DFT results

SrLaAuIn (F-43m)
functional: HSE12s
calculated energy gap: 0.00 eV

Zr3B4 (Immm), on the lattice of Ti3B4
functional: WC
calculated energy gap: 0.00 eV

CaMg2P2O8 (P-3)
functional: DD-RSH-CAM
calculated energy gap: 9.81 eV

Lu4Ir2AgAuC2 (I4/mmm), +3.38% shear strain between [100] and [001]
functional: vdW-DF-C09
calculated energy gap: 0.00 eV

Al2BP2As (P3m1)
functional: HSE06 hybrid DFT
calculated energy gap: 1.76 eV

Mg3BN3 (P4/mmm)
functional: r2SCAN meta-GGA
calculated energy gap: 0.63 eV

TiMo2Ru3 (P4/mmm), on the lattice of TiTa2Ru3
functional: HSEsol
calculated energy gap: 0.00 eV

PbCO2Cl (C2/m)
functional: SOGGA
calculated energy gap: 2.84 eV

Nb7Ge (Pm-3)
functional: HSE06 hybrid DFT
calculated energy gap: 0.00 eV

half-Heusler YNiBi (F-43m)
functional: rSCAN
calculated energy gap: 0.30 eV

ordered TiMoSe2.5Te1.5 (P3m1), +3% biaxial strain in the (0001) plane
functional: HSE06 hybrid DFT
calculated energy gap: 0.00 eV

GeSnS2 (C2/m)
functional: HSEsol
calculated energy gap: 0.00 eV

argyrodite Li6PO5Cl
functional: HSE06 hybrid DFT
calculated energy gap: 7.32 eV

Ru2CuAl (P4mm), on the lattice of Ag2CuAl
functional: LDA (VWN)
calculated energy gap: 0.00 eV

PdSn2 (Fm-3m), +3% uniaxial strain along [001]
functional: HSE06 hybrid DFT
calculated energy gap: 0.00 eV
experiment: unstrained PdSn2 (phase not stated): band gap = 0 eV (a metal, no gap)

MgHfAg2 (Fm-3m)
functional: r2SCAN meta-GGA
calculated energy gap: 0.00 eV